Within PBEsol, a neutral Cu interstitial in BaOsBiO6 [P312] (27-atom cell, from the pure elements) is found to have a formation energy of 2.11 eV.
Within HSE06, the neutral point defect Va_Rh (site 2 of 3) in V₃Rh₅ [#38] (simulation box of 32 atoms) is found to have a near-E_F spin polarization of 15.88 % and a maximum local spin moment of 2.069 Bohr magnetons.
Within HSE06, the point defect Li_Na (site 1 of 2) in Na₄AgI₅ [#166] (1-in-16 replacement) is found to have a calculated widest band gap in the vicinity of the Fermi level of 3.719 eV and a calculated highest occupied to lowest unoccupied eigenvalue gap of 3.719 eV.
Within SevenNet-l3i5 (machine-learned potential), CaYO₂Cl [#12] (remark: without LO-TO splitting) is found to have a highest optical phonon frequency at Γ of 524 cm⁻¹.
The point defect Cd_Pt in CuAu-type NiPt (x_Cd = 25%) was studied in vdW-DF-cx+SOC, where its largest single-atom μ_orb (magnitude) equals 0.037 Bohr magnetons.
Within MS-PBEl, the (101) face of Hf₄IrAs [#124] (film thickness 4.2 Å) (remark: doubtful: it includes the strain energy of another functional's geometry) is found to have a surface energy of 1.77 J m-2.
The point defect Bi_Ti in AgCrTiS₄ [#24] (1-in-4 replacement) was studied in r2SCAN, where its length of lattice vector a equals 7.418 Å, its length of lattice vector b equals 7.290 Å, its c-axis length equals 10.27 Å, its mean dopant-site bond length (CN = 6) equals 2.720 Å and its ΔV_atom/V_atom equals 2.846 %.
Within r²SCAN+SOC, the (100) surface of SrYGa4 [I-4m2] (6.3 Å film) is found to have a WF of 3.65 eV.